Q: What does r2SCAN+D3(BJ) give for Ba8As4SeS (F-43m) (remark: doubtful: it includes the strain energy of another functional's geometry)?
A: The enthalpy of mixing ΔH_mix from the Fd-3m end members Ba4As2S and Ba4As2Se is 0.751 meV atom⁻¹.